{"compound": "elementary step HCHO* + * → HCO* + H* on RuAl(100) with Al termination", "method": "RPBE//rev-vdW-DF2", "energy barrier for the surface reaction from the adsorbed initial state [eV]": 0.86, "saddle-point energy with respect to the gaseous reactant [eV]": -0.56}
{"compound": "the reaction SiHCl* → SiH* + Cl* on Si-terminated CoSi2(111)", "method": "r²SCAN+rVV10//rev-vdW-DF2", "remark": "the same calculation in rev-vdW-DF2 missed its lab check; the barrier may be too low, as DFT didn't follow the whole path", "energy barrier for the surface reaction from the adsorbed initial state [eV]": 0.83}
{"compound": "the reaction CHCHCHCC* → CHCHCH* + C2* on Al-terminated θ-CuAl2(001)", "method": "r²SCAN+rVV10//rev-vdW-DF2", "remark": "the same calculation in rev-vdW-DF2 missed its lab check", "energy barrier for the surface reaction from the adsorbed initial state [eV]": 1.00}
{"compound": "Cl loss from SiBr₂Cl* to give SiBr₂* and Cl* on Si-terminated C49-TiSi₂(021) (a axis shortest, b axis longest)", "method": "rev-vdW-DF2", "remark": "this method missed its lab check; the saddle has no imaginary mode on a rigid slab; the barrier may be too low, as DFT didn't follow the whole path", "energy barrier for the surface reaction from the adsorbed initial state [eV]": 0.32}
{"compound": "Al(CH₃)₂ClI* dissociation into Al(CH₃)ClI* and CH₃* on the Al/Sc-terminated Al₃Sc(111) surface", "method": "RPBE//rev-vdW-DF2", "remark": "a lower path, on which other bonds change too, may exist; the saddle is mainly another motion than the bond's breaking", "energy barrier for the surface reaction from the adsorbed initial state [eV]": 1.20}
{"compound": "reaction HBr* → Br* + H* on Mo/N-terminated β-Mo2N(001)", "method": "optB88-vdW//rev-vdW-DF2", "remark": "the same calculation in rev-vdW-DF2 missed its lab check; the saddle is mainly another motion than the bond's breaking", "energy barrier for the surface reaction from the adsorbed initial state [eV]": 0.03, "saddle-point energy with respect to the gaseous reactant [eV]": -0.55}
{"compound": "cyclo[CCHCHCHCH]* → CHCHCHCHC* on Mo(321)", "method": "optB88-vdW//rev-vdW-DF2", "remark": "the same calculation in rev-vdW-DF2 missed its lab check; the barrier may be far too high, as the path may not begin at the reactant's lowest pose", "energy barrier for the surface reaction from the adsorbed initial state [eV]": 1.24}
{"compound": "cyclopentadienyl formation on Co(0001) via cyclo[CH(O)CHCHCHCH]* → C5H5* + O*", "method": "RPBE//rev-vdW-DF2", "energy barrier for the surface reaction from the adsorbed initial state [eV]": 0.43}